First-principles data

Compound	System	Method	Remark	Transition level above valence band of amorphous InGa3Zn2O8 (+2/+1) [eV]	Transition level above valence band of amorphous InGa3Zn2O8 (+1/0) [eV]
regular O atom (as a self-trapping site) near the interface of amorphous Al2O3 on amorphous InGa3Zn2O8	site in the amorphous Al2O3 film, 1.9 Å off interface 2, CN = 2 (Al)	TASK	one site in one model; one charge is only metastable; the glass itself may hold the carrier; the same calculation in HSE06 missed its lab check	-0.61	-0.14